DFT results

formula & symmetry & system & theory & remark & formation energy with Fermi level in mid gap [eV] \\
\hline
chalcopyrite CdSiAs2 & I-42d & P on Si's site, in the growth that favours it most & r²SCAN with HSE06 band edges & further charges may be stable & 0.99 \\